[HSE06] Tl3RhF7 [No. 1]: calculated electronic band gap = 0.82 eV